Computed values

Task: estimate the PET-OMat-S (machine-learned potential) result for TiAl3-type Ni$_{3}$Ta ((001)-plane biaxial strain: -2.4%).
Answer: lowest optical phonon at the zone centre (negative if imaginary) 143.1 cm⁻¹

Q: What does HSE06 give for Ba2HfZrSi2O10 (P-1)?
A: The calculated band gap is 5.80 eV.